r2SCAN meta-GGA run on Sr2Nb6OF16 [I4/m] finished: shear modulus μ = 12 GPa, Young's modulus = 32 GPa
r²SCAN+rVV10 run on ordered Mg0.5Hg0.5Te [I-42d] finished: shear modulus μ = 13 GPa, Young's modulus = 35 GPa
r²SCAN+rVV10 run on phe-BeP2N4 finished: shear modulus μ = 148 GPa, Young's modulus = 369 GPa
r2SCAN meta-GGA run on intermetallic Zr3NiBi7 [Pnma] finished: shear modulus μ = 43 GPa, Young's modulus = 109 GPa